First-principles data

HSE06 with spin–orbit coupling gives NaCu₃Te₂ (No. 166) a thermopower S (undoped, T = 600 K) of -367 μV K⁻¹ and a thermopower S (undoped, T = 900 K) of -296 μV K⁻¹. r2SCAN with spin–orbit coupling gives Th3N4 (R-3m) an intrinsic Seebeck coefficient along the a axis at 900 K of 166 μV K⁻¹ and an undoped c-axis Seebeck coefficient at 900 K of -1090 μV K⁻¹. HSE06 with spin–orbit coupling gives CuHgInTe₃ (No. 8) a thermopower S (undoped, T = 300 K) of -439 μV K⁻¹, a thermopower S (undoped, T = 600 K) of -223 μV K⁻¹ and a thermopower S (undoped, T = 900 K) of -152 μV K⁻¹. r2SCAN with spin–orbit coupling gives AgAsSe₃F₆ (No. 12) a thermopower S (undoped, T = 900 K) of -226 μV K⁻¹. HSE06 with spin–orbit coupling gives ZnInGaTe₂Se₂ (No. 1) a Seebeck coefficient α (undoped, direction of maximum σ, T = 900 K) of -421 μV K⁻¹, a Seebeck coefficient α without doping (second most conductive axis, T = 900 K) of -787 μV K⁻¹ and a thermoelectric power of the undoped crystal along its least conducting principal axis at 900 K of -746 μV K⁻¹. r2SCAN with spin–orbit coupling gives AgAuF₆ (No. 148) (remark: The undoped crystal's own electrons and holes change the coefficient by 10 μV/K or more up to 10¹⁸ per cm³ at 600 K and up to 10¹⁹ at 900 K, and the second set's often at heavier doping and lower temperature too. Those values hang on the gap, and on giving electrons and holes the same relaxation time. r2SCAN usually makes a gap too narrow. HSE06 gives these bands a gap of 1.39 eV) a thermopower S (undoped, T = 600 K) of 166 μV K⁻¹ and a thermopower S (undoped, T = 900 K) of 77 μV K⁻¹. r2SCAN with spin–orbit coupling predicts that Zn₂In₂S₅ (No. 160) (remark: The undoped crystal's own electrons and holes change the coefficient by 10 μV/K or more up to 10¹⁹ per cm³ at 600 K and up to 10¹⁹ at 900 K, and the second set's often at heavier doping and lower temperature too. Those values, of which some even have their sign reversed, hang on the gap, and on giving electrons and holes the same relaxation time. r2SCAN usually makes a gap too narrow. HSE06 gives these bands a gap of 0.85 eV) has an intrinsic Seebeck coefficient along the a axis at 300 K of -273 μV K⁻¹, an intrinsic Seebeck coefficient along the a axis at 600 K of -108 μV K⁻¹, an intrinsic Seebeck coefficient along the a axis at 900 K of -58 μV K⁻¹, an undoped c-axis Seebeck coefficient at 300 K of -681 μV K⁻¹ and an undoped c-axis Seebeck coefficient at 600 K of -386 μV K⁻¹. r2SCAN with spin–orbit coupling gives K2PtAs2 (Cmcm) (remark: The undoped crystal's own electrons and holes change the coefficient by 10 μV/K or more up to 10¹⁸ per cm³ at 300 K, up to 10²⁰ at 600 K and up to 10²⁰ at 900 K, and the second set's often at heavier doping and lower temperature too. Those values hang on the gap, and on giving electrons and holes the same relaxation time. r2SCAN usually makes a gap too narrow. HSE06 gives these bands a gap of 0.86 eV) an undoped c-axis Seebeck coefficient at 300 K of 644 μV K⁻¹, an undoped c-axis Seebeck coefficient at 600 K of 385 μV K⁻¹ and an undoped c-axis Seebeck coefficient at 900 K of 289 μV K⁻¹. r2SCAN with spin–orbit coupling predicts that RuMo2Se4 (P-1) (remark: The undoped crystal's own electrons and holes change the coefficient by 10 μV/K or more up to 10¹⁸ per cm³ at 600 K and up to 10¹⁹ at 900 K, and the second set's often at heavier doping and lower temperature too. Those values, of which some even have their sign reversed, hang on the gap, and on giving electrons and holes the same relaxation time. r2SCAN usually makes a gap too narrow. HSE06 gives these bands a gap of 0.85 eV) has a Seebeck coefficient α (undoped, direction of maximum σ, T = 300 K) of -204 μV K⁻¹, a Seebeck coefficient α (undoped, direction of maximum σ, T = 600 K) of -109 μV K⁻¹, a Seebeck coefficient α (undoped, direction of maximum σ, T = 900 K) of -85 μV K⁻¹, a Seebeck coefficient α without doping (second most conductive axis, T = 300 K) of 40 μV K⁻¹, a Seebeck coefficient α without doping (second most conductive axis, T = 600 K) of 17 μV K⁻¹ and a Seebeck coefficient α without doping (second most conductive axis, T = 900 K) of 3 μV K⁻¹. r2SCAN with spin–orbit coupling gives HgCdS₂ (No. 115) (remark: The undoped crystal's own electrons and holes change the coefficient by 10 μV/K or more up to 10¹⁸ per cm³ at 600 K and up to 10¹⁹ at 900 K, and the second set's often at heavier doping and lower temperature too. Those values, of which some even have their sign reversed, hang on the gap, and on giving electrons and holes the same relaxation time. r2SCAN usually makes a gap too narrow. HSE06 gives these bands a gap of 1.22 eV) a thermopower S (undoped, T = 600 K) of -377 μV K⁻¹ and a thermopower S (undoped, T = 900 K) of -232 μV K⁻¹. HSE06 with spin–orbit coupling predicts that CdIn4As4Se (R3m) has an intrinsic Seebeck coefficient along the a axis at 300 K of -394 μV K⁻¹, an intrinsic Seebeck coefficient along the a axis at 600 K of -230 μV K⁻¹, an intrinsic Seebeck coefficient along the a axis at 900 K of -170 μV K⁻¹, an undoped c-axis Seebeck coefficient at 300 K of -628 μV K⁻¹, an undoped c-axis Seebeck coefficient at 600 K of -338 μV K⁻¹ and an undoped c-axis Seebeck coefficient at 900 K of -247 μV K⁻¹. r2SCAN with spin–orbit coupling gives ZnP₂ (No. 33) an intrinsic Seebeck coefficient along the a axis at 900 K of 220 μV K⁻¹, a b-axis Seebeck coefficient αb (undoped, T = 900 K) of -238 μV K⁻¹ and an undoped c-axis Seebeck coefficient at 900 K of -213 μV K⁻¹. HSE06 with spin–orbit coupling predicts that Ba₂TiSe₂S₂ (No. 139) has an intrinsic Seebeck coefficient along the a axis at 300 K of -602 μV K⁻¹, an intrinsic Seebeck coefficient along the a axis at 600 K of -342 μV K⁻¹, an intrinsic Seebeck coefficient along the a axis at 900 K of -236 μV K⁻¹, an undoped c-axis Seebeck coefficient at 300 K of 797 μV K⁻¹, an undoped c-axis Seebeck coefficient at 600 K of 514 μV K⁻¹ and an undoped c-axis Seebeck coefficient at 900 K of 432 μV K⁻¹. HSE06 with spin–orbit coupling gives AgPdO2 (P2/m) a thermopower S (undoped, T = 600 K) of -458 μV K⁻¹ and a thermopower S (undoped, T = 900 K) of -371 μV K⁻¹. r2SCAN with spin–orbit coupling predicts that PbFCl-type PbIF has an intrinsic Seebeck coefficient along the a axis at 900 K of -700 μV K⁻¹ and an undoped c-axis Seebeck coefficient at 900 K of -626 μV K⁻¹. r2SCAN with spin–orbit coupling predicts that B2 TiBe (remark: The undoped crystal's own electrons and holes change the coefficient by 10 μV/K or more up to 10²¹ per cm³ at 300 K, up to 10²¹ at 600 K and up to 10²¹ at 900 K, and the second set's often at heavier doping and lower temperature too. Those values hang on the overlap, and on giving electrons and holes the same relaxation time. HSE06 gives these bands no gap) has a thermopower S (undoped, T = 300 K) of 24 μV K⁻¹, a thermopower S (undoped, T = 600 K) of 29 μV K⁻¹ and a thermopower S (undoped, T = 900 K) of 19 μV K⁻¹. HSE06 with spin–orbit coupling predicts that ZnGeAsP (No. 24) has a thermopower S (undoped, T = 900 K) of -185 μV K⁻¹. r2SCAN with spin–orbit coupling gives Y₄N₂Se₂S (No. 12) a Seebeck coefficient α (undoped, direction of maximum σ, T = 900 K) of -672 μV K⁻¹, a Seebeck coefficient α without doping (second most conductive axis, T = 900 K) of 1094 μV K⁻¹ and a thermoelectric power of the undoped crystal along its least conducting principal axis at 900 K of -581 μV K⁻¹. HSE06 with spin–orbit coupling predicts that Mg6Bi2PN (Fm-3m) has a thermopower S (undoped, T = 300 K) of -160 μV K⁻¹, a thermopower S (undoped, T = 600 K) of -100 μV K⁻¹ and a thermopower S (undoped, T = 900 K) of -120 μV K⁻¹. r2SCAN with spin–orbit coupling gives La₂AuP₂O (No. 12) (remark: The undoped crystal's own electrons and holes change the coefficient by 10 μV/K or more up to 10¹⁹ per cm³ at 300 K, up to 10²⁰ at 600 K and up to 10²⁰ at 900 K, and the second set's often at heavier doping and lower temperature too. Those values, of which some even have their sign reversed, hang on the gap, and on giving electrons and holes the same relaxation time. r2SCAN usually makes a gap too narrow. HSE06 gives these bands a gap of 0.18 eV) a thermopower S (undoped, T = 300 K) of -54 μV K⁻¹, a thermopower S (undoped, T = 600 K) of -31 μV K⁻¹ and a thermopower S (undoped, T = 900 K) of -16 μV K⁻¹. r2SCAN with spin–orbit coupling gives Ca₂As (No. 139) (remark: The undoped crystal's own electrons and holes change the coefficient by 10 μV/K or more up to 10²¹ per cm³ at 300 K, up to 10²¹ at 600 K and up to 10²¹ at 900 K, and the second set's often at heavier doping and lower temperature too. Those values, of which some even have their sign reversed, hang on the overlap, and on giving electrons and holes the same relaxation time. r2SCAN can close a real gap. HSE06 gives these bands a gap of 0.39 eV) an intrinsic Seebeck coefficient along the a axis at 300 K of -26 μV K⁻¹, an intrinsic Seebeck coefficient along the a axis at 600 K of -33 μV K⁻¹, an intrinsic Seebeck coefficient along the a axis at 900 K of -39 μV K⁻¹, an undoped c-axis Seebeck coefficient at 300 K of 156 μV K⁻¹, an undoped c-axis Seebeck coefficient at 600 K of 150 μV K⁻¹ and an undoped c-axis Seebeck coefficient at 900 K of 104 μV K⁻¹. HSE06 with spin–orbit coupling predicts that MgP₂ (No. 64) has a thermopower S (undoped, T = 900 K) of -385 μV K⁻¹. HSE06 with spin–orbit coupling gives Ag₂CdSiSe₄ (No. 121) an intrinsic Seebeck coefficient along the a axis at 900 K of -512 μV K⁻¹ and an undoped c-axis Seebeck coefficient at 900 K of -684 μV K⁻¹. HSE06 with spin–orbit coupling predicts that Al₂SbAs (No. 122) has an intrinsic Seebeck coefficient along the a axis at 900 K of -266 μV K⁻¹ and an undoped c-axis Seebeck coefficient at 900 K of -146 μV K⁻¹.